Calculated properties

ditantalum silicide (space group I4/mcm, #140), (110)-oriented surface by DFT-r2SCAN => surface energy 3.1 J/m²
Si51Se (space group R3, #146) by DFT-r2SCAN => net moment 0.0 μB per atom
Ag3Pd/Pd(111), 100 °C, 10000 Pa by PBE => lowest exchange energy with the second layer 0.13 eV, barrier of O + H 0.75 eV, barrier of OH + H 0.75 eV, log10 of the cleaning time in seconds -2.07
scheelite-type hafnium germanate by r²SCAN+rVV10 => density 8.50 g/cm³, cohesive energy 6.59 eV/atom
LiCuO2 (space group C2/m) by DD-r²SCANH with spin-orbit coupling => excess of the least direct gap over the band gap by DD-r2SCANH 0.47 eV
CsLiIr4Si3 (space group P4/mmm, #123), (001)-oriented surface, differently terminated by DFT-PBE => surface energy 0.5 J/m²
Zn3AsI3 (space group Cmc21, #36) by DFT-r2SCAN => energy of formation -0.5 eV per atom
Sc2Os (space group I4/mmm, #139) by DFT-PBE => density 7.63 g/cm³, cohesive energy 5.94 eV/atom, states at Fermi level 0.35 per eV per atom
YScGaBr (space group P3m1, #156), face: (0 0 1) by r²SCAN, with faces that a learned potential relaxed and DFT didn't => formation energy of a 5 nm particle, from slabs that a learned potential relaxed and DFT didn't -0.690 eV per atom
4H-SiC:Al,Ge ([Al] = 10^17.1 cm⁻³, [Ge] = 10^16.2 cm⁻³, growth temperature 1300 °C, anion share 0.8) by r²SCAN (remark: an upper limit) => log10 of the compensating charge per cm³ 12
excess hole in strained corundum-type Ga2O3 (ε = +1%, +1%) by PBEsol with a tuned U => self-trapping energy 0.640 eV, hopping barrier 0.423 eV, optical depth 2.31 eV
Ba2YInSe5 (space group Cmc21, #36), H in an interstitial position by the study of a defect (r²SCAN+rVV10, against HSE06's band edges) => defect's formation energy in mid-gap, under the growth that favours it 1.22 eV, formation energy of interstitial H⁺ at the valence-band top 0.20 eV
Ba2TaMo3P4 (space group P42/mcm, #132) by DFT-PBE => density 6.77 g/cm³, energy above competing phases 53 meV/atom, cohesive energy 5.20 eV/atom, states at Fermi level 0.54 per eV per atom
CaFe2Si2 (space group I4/mmm, #139), (101)-oriented surface by RPBE => barrier to splitting adsorbed N2 in RPBE 1.87 eV, barrier to splitting gaseous N2 in RPBE 1.33 eV, energy of N2's fragments side by side in RPBE -0.72 eV, transition-state energy for splitting N2 in RPBE 1.33 eV, adsorption energy of whole N2 in RPBE -0.54 eV
γ-lithium metaborate by DFT-r2SCAN => density 2.89 g/cm³, energy above competing phases -17 meV/atom, cohesive energy 5.89 eV/atom [experimental value: LiBO2 (P21/c): density = 2.223 g/cm³ (298 K)]
indium antimonate (space group P-421m, #113) by optB86b-vdW => energy of formation -1.6 eV per atom